Calculated properties

Crystal	System	Functional	Remark	Segregation energy from a substitutional site in bulk Cu (negative if bound) [eV]
Ag at the Σ11 (332)[1-10] symmetric tilt grain boundary in fcc Cu	substituting for Cu 3.3 Å from the boundary plane, one solute atom per 1.20 nm²	r²SCAN	this method missed its lab check	-0.08